Simulation summary

With hybrid DFT (HSE06), we obtain for CrSi2-type Ge2Ta (remark: without LO-TO splitting) a highest-frequency Γ mode without LO–TO splitting of 256 cm⁻¹.
With DFT (r2SCAN), we obtain for SSeTeZn3 (space group #44) (remark: without LO-TO splitting) a highest-frequency Γ mode without LO–TO splitting of 280 cm⁻¹.
With DFT (r2SCAN), we obtain for Hf2TiN (space group Immm) (remark: without LO-TO splitting) a highest-frequency Γ mode without LO–TO splitting of 630 cm⁻¹.
With SOGGA11, we obtain for Li2NaAuO (space group P4/mmm) (remark: without LO-TO splitting) a highest-frequency Γ mode without LO–TO splitting of 603 cm⁻¹.